Calculated properties

formula & symmetry & functional & result \\
\hline
SnHgMgS$_4$ & #74 & DFT (r2SCAN) & field gradient Vzz (Hg) -20.2 ×10²¹ V/m²; field gradient's asymmetry (Hg) 0.46 \\
Au$_2$ZnGeTe$_4$ & #121 & r²SCAN+rVV10 & field gradient Vzz (Au) -3.38 ×10²¹ V/m²; field gradient's asymmetry (Au) 0.00 \\
Au$_2$Pd & #139 & DFT (r2SCAN) & field gradient Vzz (Au) -0.47 ×10²¹ V/m²; field gradient's asymmetry (Au) 0.00 \\
TiTaRhPt & I-4m2 & DFT (r2SCAN) & field gradient Vzz (Ta) 4.32 ×10²¹ V/m² \\
AlAuCu$_2$ & #123 & DFT (r2SCAN) & field gradient Vzz (Au) -7.31 ×10²¹ V/m²; field gradient's asymmetry (Au) 0.00 \\
SrPdPt2Ga2 & P-3m1 & DFT (r2SCAN) & field gradient Vzz (Pd) 0.35 ×10²¹ V/m² \\
AuMg$_2$Ba & #63 & DFT (r2SCAN) & field gradient Vzz (Au) 26.8 ×10²¹ V/m²; field gradient's asymmetry (Au) 0.64; quadrupole coupling size (Au) 355 MHz; highest NQR line (Au) 189 MHz \\
PtIr$_2$Ti$_3$ & #65 & DFT (r2SCAN) & field gradient Vzz (Ir) 7.27 ×10²¹ V/m²; field gradient's asymmetry (Ir) 0.02; quadrupole coupling size (Ir) 143 MHz; highest NQR line (Ir) 71.7 MHz; field gradient Vzz (Pt) 5.99 ×10²¹ V/m²; field gradient's asymmetry (Pt) 0.09 \\
IrRuNiTi & #47 & DFT (r2SCAN) & field gradient Vzz (Ir) 8.49 ×10²¹ V/m²; field gradient's asymmetry (Ir) 0.87; quadrupole coupling size (Ir) 167 MHz; highest NQR line (Ir) 93.7 MHz \\
Yb2HgO4 & C2/m & DFT (r2SCAN) & field gradient Vzz (Hg) -62.4 ×10²¹ V/m²; field gradient's asymmetry (Hg) 0.18; quadrupole coupling size (Hg) 583 MHz; highest NQR line (Hg) 293 MHz \\
AgPtLa$_2$ & #11 & DFT (r2SCAN) & field gradient Vzz (Pt) 12.1 ×10²¹ V/m²; field gradient's asymmetry (Pt) 0.53 \\
CaPtGe3 & I4mm & DFT (r2SCAN) & field gradient Vzz (Pt) -9.42 ×10²¹ V/m²; field gradient's asymmetry (Pt) 0.00 \\
Y4IrTe & Pnma & DFT (r2SCAN) & field gradient Vzz (Ir) 19.9 ×10²¹ V/m²; field gradient's asymmetry (Ir) 0.18; quadrupole coupling size (Ir) 393 MHz; highest NQR line (Ir) 197 MHz \\
AuMoTa$_2$ & #123 & DFT (r2SCAN) & field gradient Vzz (Au) -13.1 ×10²¹ V/m²; field gradient's asymmetry (Au) 0.00; quadrupole coupling size (Au) 173 MHz; highest NQR line (Au) 86.6 MHz \\
Al$_5$AuV$_6$ & #71 & DFT (r2SCAN) & field gradient Vzz (Au) 20.3 ×10²¹ V/m²; field gradient's asymmetry (Au) 0.89; quadrupole coupling size (Au) 269 MHz; highest NQR line (Au) 151 MHz \\
Pt$_6$NiV & #123 & DFT (r2SCAN) & field gradient Vzz (V) -0.36 ×10²¹ V/m²; quadrupole coupling size (V) 0.450 MHz; highest NQR line (V) 0.097 MHz \\
OsDy$_2$B$_6$ & #55 & DFT (r2SCAN) & field gradient Vzz (Os) 5.69 ×10²¹ V/m²; field gradient's asymmetry (Os) 0.97; quadrupole coupling size (Os) 118 MHz; highest NQR line (Os) 67.8 MHz \\
Pt$_2$FeHf & #139 & DFT (r2SCAN) & field gradient Vzz (Pt) 1.92 ×10²¹ V/m²; field gradient's asymmetry (Pt) 0.00 \\
PdIrYGe$_2$ & #119 & DFT (r2SCAN) & field gradient Vzz (Ir) -10.1 ×10²¹ V/m²; field gradient's asymmetry (Ir) 0.00; quadrupole coupling size (Ir) 199 MHz; highest NQR line (Ir) 99.5 MHz \\
MnHgI$_2$ & #166 & r²SCAN+U+rVV10 & field gradient Vzz (Hg) -0.73 ×10²¹ V/m²; field gradient's asymmetry (Hg) 0.00; quadrupole coupling size (Hg) 6.80 MHz; highest NQR line (Hg) 3.40 MHz \\
Ir$_3$Pa & #221 & DFT (r2SCAN) & field gradient Vzz (Ir) -8.76 ×10²¹ V/m²; field gradient's asymmetry (Ir) 0.00; quadrupole coupling size (Ir) 173 MHz; highest NQR line (Ir) 86.4 MHz \\
La2Ir3PtGe4 & P-4m2 & DFT (r2SCAN) & field gradient Vzz (Pt) 1.97 ×10²¹ V/m²; field gradient's asymmetry (Pt) 0.00 \\
SnAu$_2$Dy$_2$ & #136 & DFT (r2SCAN) & field gradient Vzz (Au) -10.3 ×10²¹ V/m²; field gradient's asymmetry (Au) 0.03; quadrupole coupling size (Au) 136 MHz; highest NQR line (Au) 68.0 MHz \\
BaHg2 & P6/mmm & DFT (r2SCAN) & field gradient Vzz (Hg) 34.9 ×10²¹ V/m²; field gradient's asymmetry (Hg) 0.00; quadrupole coupling size (Hg) 326 MHz; highest NQR line (Hg) 163 MHz \\
Sc4Au2ZnGa & R-3m & DFT (r2SCAN) & field gradient Vzz (Au) 2.01 ×10²¹ V/m²; field gradient's asymmetry (Au) 0.00; quadrupole coupling size (Au) 26.5 MHz; highest NQR line (Au) 13.3 MHz \\
IrSrAs$_2$ & #63 & DFT (r2SCAN) & field gradient Vzz (Ir) -11.1 ×10²¹ V/m²; field gradient's asymmetry (Ir) 0.52 \\
IrLaCa$_2$O$_6$ & #14 & DFT (r2SCAN) & field gradient Vzz (Ir) 25.8 ×10²¹ V/m²; field gradient's asymmetry (Ir) 0.16; quadrupole coupling size (Ir) 509 MHz; highest NQR line (Ir) 255 MHz \\
Hg2CdBr6 & C2/m & r²SCAN+rVV10 & field gradient Vzz (Hg) -38.1 ×10²¹ V/m²; field gradient's asymmetry (Hg) 0.13; quadrupole coupling size (Hg) 357 MHz; highest NQR line (Hg) 179 MHz \\
InPt$_2$ScSr & #119 & DFT (r2SCAN) & field gradient Vzz (Pt) 27.4 ×10²¹ V/m²; field gradient's asymmetry (Pt) 1 \\
IrGe$_2$ & #140 & DFT (r2SCAN) & field gradient Vzz (Ir) -3.57 ×10²¹ V/m²; field gradient's asymmetry (Ir) 0.00; quadrupole coupling size (Ir) 70.4 MHz; highest NQR line (Ir) 35.2 MHz; field gradient's asymmetry (Ge) 0.08 \\
AuTh$_3$C & #63 & DFT (r2SCAN) & field gradient Vzz (Au) 24.1 ×10²¹ V/m²; field gradient's asymmetry (Au) 0.21; quadrupole coupling size (Au) 318 MHz; highest NQR line (Au) 160 MHz \\
Ca2ScPt2 & C2/c & DFT (r2SCAN) & field gradient Vzz (Pt) 19.7 ×10²¹ V/m²; field gradient's asymmetry (Pt) 0.60 \\